Simulation summary

| Crystal | System | Method | Remark | Stable charge with the Fermi level at the VBM of In0.5Ga0.5As [e] | Stable charge with the Fermi level at the CBM of In0.5Ga0.5As [e] |
|---|---|---|---|---|---|
| a Ga vacancy near the interface of Al2O3 on In0.5Ga0.5As(110) | 9.1 Å into the In0.5Ga0.5As from interface 2, the lower (110) face of In0.5Ga0.5As against Al2O3, at a site bonded to 4 As | HSE06 hybrid DFT | one site in one model; shallow levels aren't counted; the defect moves or rebonds away from this site | 1 | -3 |